Calculated properties

CaIrZnGa (Cmc21); r2SCAN meta-GGA; bulk modulus: 60 GPa